## non-crystalline In–Ga–Zn oxide with [In]:[Ga]:[Zn] = 2:1:1, In atom (bonded to 5 O; 3.54 Å from the defect) at an O vacancy with one H 2.6 Å away (charge -1; as H on metal; the missing O was bonded to 2 In and 2 Zn; the metals nearest to the vacant site are Zn at 1.6 Å, In at 1.9 Å, In at 2.1 Å, Zn at 2.5 Å and Zn at 3.5 Å)
LAK on r2SCAN geometries results
remark: such values missed their lab check, which had only other elements; a learned potential made the glass; metals trap two of the electrons, and in HSE06 such forms are almost never as stable as charge +1
C_Q (e²qQ/h) of ¹¹⁵In: -174 MHz

## bare β-Ga₂O₃ (010) surface, surface Ga atom (bonded to 3 O, and to Cl of the adsorbate; 0.2 Å below the adsorbate-free surface's top heavy atom; one of 2 alike) beside reacted AlCl3 (split into AlCl2 (on Ga and O) and Cl (on Ga)), areal coverage of 0.73 per square nanometer
r2SCAN ΔSCF on r2SCAN+rVV10 geometries results
remark: its lab check passed, but had no case like this; the surface is metastable, as it has a lower form; other products may be lower
ΔEB(Ga 2p3/2) relative to the substrate line: 0.14 eV
Ga 2p3/2 CLS in the initial-state approximation, relative to the substrate peak: 0.22 eV
ΔBE_final(Ga 2p3/2) vs. substrate peak: -0.08 eV